Computed values

We ran HSE06 with spin–orbit coupling on MoAlB MAB phase and found that its intrinsic Seebeck coefficient along the a axis at 300 K is -9 μV K⁻¹, its intrinsic Seebeck coefficient along the a axis at 600 K is -12 μV K⁻¹, its intrinsic Seebeck coefficient along the a axis at 900 K is -9 μV K⁻¹, its undoped b-axis Seebeck coefficient at 300 K is -35 μV K⁻¹, its undoped b-axis Seebeck coefficient at 600 K is -61 μV K⁻¹ and its undoped b-axis Seebeck coefficient at 900 K is -75 μV K⁻¹.
When N3 P1 Si1 (space group P2_1) is calculated with r²SCAN, the maximum longitudinal piezoelectric stress coefficient is 0.43 C/m², the longitudinal piezoelectric d constant maximised over direction is 2.1 pC/N, the maximum shear piezoelectric coefficient d is 4.4 pC/N, the hydrostatic d coefficient magnitude is 0.9 pC/N, the maximum longitudinal piezoelectric voltage coefficient g33* is 30.6 mV m/N and the maximum thickness-mode electromechanical coupling coefficient k_t² is 0.9 %.
When positive charge carriers (holes) in Cu1 K2 Se4 Ta1 (space group Fddd) is calculated with HSE06 with spin–orbit coupling, the 600 K Seebeck coefficient when doped to 1e+18 carriers per cubic centimeter is 722 μV K⁻¹, the 600 K Seebeck coefficient when doped to 1e+19 carriers per cubic centimeter is 523 μV K⁻¹, the 600 K Seebeck coefficient when doped to 1e+20 carriers per cubic centimeter is 327 μV K⁻¹ and the 600 K Seebeck coefficient when doped to 1e+21 carriers per cubic centimeter is 149 μV K⁻¹.
We ran HSE on CB electrons in Cl4 S1 Sm2 (space group C2/c) and found that its 600 K Seebeck coefficient when doped to 1e+18 carriers per cubic centimeter is -748 μV K⁻¹, its 600 K Seebeck coefficient when doped to 1e+19 carriers per cubic centimeter is -550 μV K⁻¹, its 600 K Seebeck coefficient when doped to 1e+20 carriers per cubic centimeter is -352 μV K⁻¹ and its 600 K Seebeck coefficient when doped to 1e+21 carriers per cubic centimeter is -161 μV K⁻¹.